Simulation summary

We ran r²SCAN on O6PtSr2Ti (100) (I4/m) (11.0 Å film) and found that its valence band maximum below the vacuum level is 5.70 eV.
We ran MGGAC on the (11-20) surface of BaCaS2 (P63/mmc) (10.4 Å film) and found that its valence band maximum below the vacuum level is 4.21 eV.
We ran LDA on an ultrathin sheet of silicon monoselenide (Cmc2_1) (3 layers) and found that its valence band maximum below the vacuum level is 4.64 eV.
When MgSb2Sr2 (010) (Cmc2_1) (8.8 Å film) is calculated with HSE06, the valence band maximum below the vacuum level is 3.41 eV.
When diyttrium triselenide (001) (Fddd) (12.1 Å film) is calculated with r²SCAN, the valence band maximum below the vacuum level is 5.48 eV.
When laurionite-type HIOPb (010) (10.4 Å film) is calculated with r2SCAN+rVV10, the valence band maximum below the vacuum level is 5.64 eV.
When strontium pyroniobate (110) (C2/m) (11.2 Å film) is calculated with r2SCAN+D3(BJ), the valence band maximum below the vacuum level is 6.40 eV.
When the (100) surface of W2MoVO8 (Cmm2) (10.2 Å film) is calculated with r²SCAN (remark: doubtful), the valence band maximum below the vacuum level is 4.50 eV.